cubic AgIn5S8
functional: r2SCAN
ΔHf: -0.72 eV/atom